First-principles data

DD-r2SCAN gives the O_C-S_C complex in cubic C (space group Fd-3m) (lowest formation energy configuration for each q) a relaxation volume (charge +1, Fermi level at the valence band top) of 11.4 Å³, a relaxation volume (charge +1, Fermi level at the conduction band bottom) of 12.3 Å³, a slope of the formation energy with tensile biaxial strain in the (001) plane (charge +1, Fermi level at the valence band top, minimum over orientations) of -699 meV/%, a slope of the formation energy with tensile biaxial strain in the (001) plane (charge +1, Fermi level at the valence band top, maximum over orientations) of -399 meV/%, a slope of the formation energy with tensile strain under uniaxial stress along [110] (charge +1, Fermi level at the valence band top, minimum over orientations) of -374 meV/% and a slope of the formation energy with tensile strain under uniaxial stress along [110] (charge +1, Fermi level at the valence band top, maximum over orientations) of -125 meV/%.
r2SCAN gives the F_O-Fe_Ga complex in beta-Ga2O3 (lowest formation energy configuration for each q) (remark: the pair may not be bound; not checked against measurements) a relaxation volume (charge +2, Fermi level at the valence band top) of 0.5 Å³ and a relaxation volume (charge +2, Fermi level at the conduction band bottom) of 14.9 Å³.
r2SCAN gives one P atom captured by the Si monovacancy in hexagonal VSi2 (space group P6222) (phosphorus with 5 V and 9 Si in its coordination shell) (remark: rough, from a coarse k-mesh) a relaxation volume of -1.1 Å³.
DD-r2SCAN gives Fe_Ge in tetragonal GeO2 (lowest formation energy configuration for each q) (remark: not checked against measurements) a relaxation volume (charge +1, Fermi level at the valence band top) of -0.3 Å³ and a relaxation volume (charge +1, Fermi level at the conduction band bottom) of 8.0 Å³.
r2SCAN predicts that the Au_Si-N_Si complex in diamond cubic Si (space group Fd-3m) (lowest formation energy configuration for each q) (remark: the spin is unsure) has a relaxation volume (charge 0) of -17.8 Å³, a slope of the formation energy with tensile biaxial strain in the (001) plane (charge 0) of 136 meV/%, a slope of the formation energy with tensile strain under uniaxial stress along [110] (charge 0, minimum over orientations) of 15 meV/% and a slope of the formation energy with tensile strain under uniaxial stress along [110] (charge 0, maximum over orientations) of 113 meV/%.
HSE06 gives vanadium on the gallium site in zincblende GaAs (space group F-43m) (lowest formation energy configuration for each q) a relaxation volume (charge -1, Fermi level at the valence band top) of 4.7 Å³, a relaxation volume (charge -1, Fermi level at the conduction band bottom) of -14.0 Å³, a slope of the formation energy with tensile biaxial strain in the (001) plane (charge -1, Fermi level at the valence band top) of -25 meV/%, a slope of the formation energy with tensile strain under uniaxial stress along [110] (charge -1, Fermi level at the valence band top, minimum over orientations) of -25 meV/% and a slope of the formation energy with tensile strain under uniaxial stress along [110] (charge -1, Fermi level at the valence band top, maximum over orientations) of 1 meV/%.
r2SCAN gives the N_O-Y_Hf complex in ferroelectric orthorhombic HfO2 (lowest formation energy configuration for each q) (remark: not checked against measurements) a relaxation volume (charge 0) of 10.7 Å³, a slope of the formation energy with tensile biaxial strain in the (001) plane (charge 0) of -157 meV/% and a slope of the formation energy with tensile strain under uniaxial stress along [100] (charge 0) of 32 meV/%.
DD-r2SCAN predicts that the Sn_Ga-N_i complex in wurtzite GaN (space group P63mc) (lowest formation energy configuration for each q) (remark: not checked against measurements) has a relaxation volume (charge 0) of 15.8 Å³, a slope of the formation energy with tensile biaxial strain in the (001) plane (charge 0) of -411 meV/%, a slope of the formation energy with tensile strain under uniaxial stress along [100] (charge 0, minimum over orientations) of -142 meV/% and a slope of the formation energy with tensile strain under uniaxial stress along [100] (charge 0, maximum over orientations) of -132 meV/%.
r2SCAN predicts that the Y_Al-H_i complex in alpha-Al2O3 (lowest formation energy configuration for each q) (remark: not checked against measurements) has a relaxation volume (charge +1, Fermi level at the valence band top) of 16.2 Å³, a relaxation volume (charge +1, Fermi level at the conduction band bottom) of 24.1 Å³, a slope of the formation energy with tensile biaxial strain in the (001) plane (charge +1, Fermi level at the valence band top) of -397 meV/%, a slope of the formation energy with tensile strain under uniaxial stress along [100] (charge +1, Fermi level at the valence band top, minimum over orientations) of -162 meV/% and a slope of the formation energy with tensile strain under uniaxial stress along [100] (charge +1, Fermi level at the valence band top, maximum over orientations) of -112 meV/%.
r2SCAN predicts that the Sr_Hf-Sr_Hf complex in ordered Hf0.5Zr0.5O2 (space group Pc) (ordered alloy, ground-state structure in each charge state) (remark: not checked against measurements) has a relaxation volume (charge -2, Fermi level at the valence band top) of 27.7 Å³, a relaxation volume (charge -2, Fermi level at the conduction band bottom) of 23.5 Å³, a slope of the formation energy with tensile biaxial strain in the (001) plane (charge -2, Fermi level at the valence band top) of -454 meV/% and a slope of the formation energy with tensile strain under uniaxial stress along [100] (charge -2, Fermi level at the valence band top) of -138 meV/%.
r2SCAN gives Cl_i in trigonal Ni2Al3 (space group P-3m1) (another low-lying site, Cl displaces Ni and occupies its site, adjacent to 4 Al (host Ni off the lattice sites), 0.69 Å from the nearest ideal Ni site) (remark: rough, from a coarse k-mesh) a relaxation volume of 16.0 Å³.
r2SCAN predicts that the S_P-H_i complex in cubic GaP (lowest formation energy configuration for each q) (remark: not checked against measurements) has a relaxation volume (charge 0) of 6.3 Å³, a slope of the formation energy with tensile biaxial strain in the (001) plane (charge 0) of -40 meV/%, a slope of the formation energy with tensile strain under uniaxial stress along [110] (charge 0, minimum over orientations) of -27 meV/% and a slope of the formation energy with tensile strain under uniaxial stress along [110] (charge 0, maximum over orientations) of -11 meV/%.
DD-r2SCAN predicts that S on As's site next to a vacancy of In in CuAu-I ordered InGaAs2 (space group P-4m2) (an ordered alloy, in its lowest form at each charge) (remark: not checked against measurements) has a relaxation volume (charge -2, Fermi level at the valence band top) of -26.8 Å³, a relaxation volume (charge -2, Fermi level at the conduction band bottom) of -58.7 Å³, a slope of the formation energy with tensile biaxial strain in the (001) plane (charge -2, Fermi level at the valence band top) of 216 meV/%, a slope of the formation energy with tensile strain under uniaxial stress along [100] of the tetragonal cell (charge -2, Fermi level at the valence band top, minimum over orientations) of 104 meV/% and a slope of the formation energy with tensile strain under uniaxial stress along [100] of the tetragonal cell (charge -2, Fermi level at the valence band top, maximum over orientations) of 109 meV/%.
HSEsol gives the Be_Si-S_C complex in 4H-SiC (lowest formation energy configuration for each q) (remark: not checked against measurements) a relaxation volume (charge 0) of 6.4 Å³, a slope of the formation energy with tensile biaxial strain in the (001) plane (charge 0) of -170 meV/%, a slope of the formation energy with tensile strain under uniaxial stress along [100] (charge 0, minimum over orientations) of -71 meV/% and a slope of the formation energy with tensile strain under uniaxial stress along [100] (charge 0, maximum over orientations) of -64 meV/%.
HSE06 predicts that the La_Zr-Nb_Zr complex in monoclinic ZrO2 (lowest formation energy configuration for each q) (remark: not checked against measurements) has a relaxation volume (charge -1, Fermi level at the valence band top) of 10.7 Å³ and a relaxation volume (charge -1, Fermi level at the conduction band bottom) of 11.3 Å³.
r2SCAN gives one He atom captured by the Zr monovacancy in cubic ZrN (space group Fm-3m) (He coordinated by 6 N) (remark: rough, from a coarse k-mesh) a relaxation volume of -1.7 Å³.
r2SCAN gives the C_O-Vac_O complex in rocksalt MgO (at the lowest point of the migration energy curve) (remark: a rival form or path lies close; not checked against measurements) a relaxation volume (charge -2, Fermi level at the valence band top) of 17.2 Å³ and a relaxation volume (charge -2, Fermi level at the conduction band bottom) of -2.4 Å³.
r2SCAN gives Se_O in wurtzite ZnO (space group P63mc) (lowest formation energy configuration for each q) (remark: not checked against measurements) a relaxation volume (charge 0) of 15.4 Å³, a slope of the formation energy with tensile biaxial strain in the (001) plane (charge 0) of -137 meV/% and a slope of the formation energy with tensile strain under uniaxial stress along [100] (charge 0) of -36 meV/%.
r2SCAN predicts that migration of the nitrogen interstitial in orthorhombic TiSi2 (space group Cmcm) (N in 2-fold Si coordination at the rate-determining saddle point for three-dimensional diffusion) (remark: rough, from a coarse k-mesh) has a relaxation volume of 11.1 Å³.
r2SCAN gives Ca on La's site next to interstitial H in rhombohedral LaAlO3 (space group R-3c) (in its lowest form at each charge) (remark: rough, as the host's stress is far from linear; the pair may not be bound; not checked against measurements) a relaxation volume (charge -2, Fermi level at the valence band top) of 4.5 Å³, a relaxation volume (charge -2, Fermi level at the conduction band bottom) of 6.4 Å³, a slope of the formation energy with tensile biaxial strain in the (001) plane (charge -2, Fermi level at the valence band top) of -15 meV/%, a slope of the formation energy with tensile strain under uniaxial stress along [100] (charge -2, Fermi level at the valence band top, minimum over orientations) of -125 meV/% and a slope of the formation energy with tensile strain under uniaxial stress along [100] (charge -2, Fermi level at the valence band top, maximum over orientations) of 59 meV/%.
r2SCAN gives F_i in cubic CdTe (at the lowest point of the migration energy curve) (remark: not checked against measurements) a relaxation volume (charge -1, Fermi level at the valence band top) of -2.1 Å³ and a relaxation volume (charge -1, Fermi level at the conduction band bottom) of -14.8 Å³.
PBEsol gives He_i in zincblende ZnS (space group F-43m) (at the lowest point of the migration energy curve) (remark: not checked against measurements) a relaxation volume (charge 0) of 4.3 Å³.
r2SCAN predicts that migration of the boron interstitial in tetragonal Ru2Al3 (space group I4/mmm) (at the highest saddle for in-plane diffusion in (001), B coordinated by 2 Ru and 3 Al, host Al displaced off lattice sites) (remark: rough, from a coarse k-mesh) has a relaxation volume of 11.7 Å³.
HSE06 gives vanadium on the aluminum site in 2H-AlN (lowest formation energy configuration for each q) (remark: not checked against measurements) a relaxation volume (charge 0) of 3.6 Å³, a slope of the formation energy with tensile biaxial strain in the (001) plane (charge 0) of -100 meV/% and a slope of the formation energy with tensile strain under uniaxial stress along [100] (charge 0) of -36 meV/%.